First-principles data

[r²SCAN] BiRbO₃ (Fd-3m, no. 227): theoretical density = 6.59 g/cc, energy above the convex hull of competing phases = 32 meV per atom, E_coh = 3.54 eV per atom
[HSE] TiAl₆NiO₁₂ (P-1, no. 2): calculated electronic band gap = 4.18 eV
[HSE] ScK₃Br₆ (R-3, no. 148): calculated Eg^dir = 4.83 eV, calculated band gap including spin-orbit coupling = 4.71 eV
[r²SCAN] Al₃InNi₁₄Co₂₆NdLiB₁₂ (R3m, no. 160): theoretical density = 8.07 g/cc, energy above the convex hull of competing phases = 57 meV per atom, electronic density of states at the Fermi level N(EF) = 0.57 per eV per atom
[r²SCAN] CuSr₆Ba₂₃O₃₀ (P1, no. 1): atomic volume = 20.4 A^3/atom
[r2SCAN+rVV10] Be₂SrP₂ (I4/mmm, no. 139): atomic volume = 16.7 A^3/atom
[HSEsol] Ag7NiAl8Te15I (P1): calculated electronic band gap = 1.20 eV
[r2SCAN+rVV10] TlHg₄K₇Te₄ (P-43m, no. 215), neutral point defect V_{Te}: M_tot(with vacancy) − M_tot(pristine) = 0.00 Bohr magnetons